{"compound": "α-cristobalite SiO2(101) with a single-silanol density of 4.9 nm⁻²", "system": "reaction O-Zr(C5H5)(NMe2)2* + H2 → O-ZrH(C5H5)(NMe2)* + HNMe2 (co-reactant's ligand exchange; following O-H* + ZrCp(NMe2)3 → O-Zr(C5H5)(NMe2)2* + HNMe2; the grafted Zr is bonded to one O of the surface), 1.63 nm² surface cell", "method": "HSE06-D3(BJ)//r²SCAN+rVV10 with a ωB97M-V cluster correction", "remark": "not checked against measurements; includes a rearrangement after desorption; other bonds change too", "desorption energy of the gas-phase product [eV]": -0.37}